Within r2SCAN, Y2Ir2Si in C2/m, No. 12 is found to have a total magnetic moment per atom of 0.00 μB/atom. Within r2SCANh, pyrochlore Lu2Pt2O7 is found to have a computed smallest valence-to-conduction band separation at the same k-point of 3.44 eV, a mass density of 11.13 g/cc and a formation energy with respect to competing phases of -136 meV/atom. Within r2SCAN with independent particles and HSE06's gap, where absorption reaches 1 per μm, La3YO6 in R-3, No. 148 (remark: 0.34 eV above the gap) is found to have an absorption onset (α = 1 μm⁻¹) of 5.72 eV. Within r2SCAN+rVV10, BaCu4S4 in I4/m is found to have a volume per atom of 18.6 Å^3/atom.